DFT results

compound & space group & case & expt. & theory & remark & ionization energy [eV] \\
\hline
Mg2SnO4 & No. 55 & (100) face, d_slab = 13.0 Å & - & DFT (r2SCAN) & - & 6.77 \\
ScTaO4 & No. 65 & (100) face, d_slab = 13.3 Å & - & DFT (r2SCAN) & - & 7.01 \\
6H-CdI2 & No. 164 & two-dimensional (2D) nanosheet, N = 2 layers & - & PBE+D3(BJ) & - & 6.26 \\
In3As2Sb & No. 156 & (11-20) face, d_slab = 4.4 Å & - & hybrid DFT (HSE06) & - & 5.36 \\
GeSi2N4 & No. 11 & (010) face, d_slab = 5.9 Å & - & HSE06@PBE & - & 7.07 \\
Al2AsSb & R3m & (11-20) surface, 4.2 Å film & - & DFT (PBE) & - & 5.37 \\
Ge2Si3 & C2/m & (001) surface, 10.6 Å film, hydrogen-capped & - & hybrid DFT (HSE06) & - & 5.29 \\
InGaSeTe & No. 160 & two-dimensional (2D) nanosheet, layer count 1 & - & revPBE+D3(BJ) & doubtful & 5.29 \\
CaMg2Sb2 & No. 164 & (0001) face, d_slab = 22.4 Å & - & HSE06@PBE & - & 4.17 \\
zincblende Si0.5Ge0.5 & - & (110) face, H-capped slab of thickness 7.9 Å & - & PW91 & - & 4.65 \\
WMoS2Te2 & No. 8 & two-dimensional (2D) nanosheet, layer count 1 & - & PBE+D3(BJ) & doubtful & 5.81 \\
AuAlC2N4 & No. 12 & (010) face, d_slab = 6.3 Å & - & DFT (PBE) & - & 6.08 \\
low cristobalite (SiO2) & - & (001) face, d_slab = 12.4 Å & SiO2 (amorphous): ionisation energy = 9.4 eV & DFT (PBEsol) & - & 8.13 \\
ordered AlP0.2As0.8 & No. 160 & (11-20) face, d_slab = 4.0 Å & - & DFT (PBE) & - & 5.70 \\
LiSrSb & No. 62 & (010) face, d_slab = 7.1 Å & - & DFT-LDA & - & 3.52 \\
Sn2ZrPtS4Se4 & - & neutral Sn-on-Se antisite (next to 1 Pt and 2 Sn) in a sheet, 36-atom cell & - & DFT (r2SCAN) & doubtful & 5.96 \\
WMoTe4 & Cm & sheet, 2 layers & - & optB88-vdW & doubtful & 4.16 \\
SnSSe & No. 12 & two-dimensional (2D) nanosheet, N = 3 layers & - & DFT (r2SCAN) & - & 6.46 \\
W2S3Te & Pmc21 & sheet, 1 layer & - & vdW-DF-C09 & doubtful & 4.96 \\
B2 KCl & Pm-3m & (110) surface, 16.3 Å film & KCl (Fm-3m): ionisation energy = 8.72 eV (photoelectric threshold) & PBE+D4 & - & 5.45 \\
YScInN3 & No. 107 & (110) face, d_slab = 9.5 Å & - & revTPSS & - & 3.68 \\
WSSe & No. 160 & two-dimensional (2D) nanosheet, N = 3 layers & - & rSCAN & doubtful & 5.88 \\
GaAl2P2As & No. 156 & (11-20) face, d_slab = 3.9 Å & - & HSE06@PBE & - & 6.19 \\
Mo3WS4Se4 & - & two-dimensional (2D) nanosheet & - & revPBE & doubtful & 5.80 \\